Q: What does PBE0-D3(BJ) on r2SCAN+rVV10 geometries give for the reaction Se-Se + H2 → Se-H + H-Se of one molecule with one Se-Se bond in amorphous GeSe2 (lowest found in a search over such bonds) (remark: barely checked against measurements; a learned potential made the glass; probably about 0.2 eV too low, to judge by coupled cluster on molecules; a higher saddle may lie on the way)?
A: The transition-state energy relative to the gas-phase molecule and pristine glass is 1.12 eV.